DFT results

compound & space group & method & calculated bandgap energy [eV] & measured \\
\hline
CaYZn$_{4}$ & Immm, orthorhombic & r²SCAN & 0.00 & - \\
AgGe$_{4}$Te$_{5}$ & I4/mmm, tetragonal & r²SCAN & 0.00 & - \\
LiNbO3-type lithium tantalate & - & G0W0 with spin-orbit coupling & 5.77 & band gap = 4.7 eV \\
AgGeSiP$_{3}$ & Cm, monoclinic & HSE & 0.32 & - \\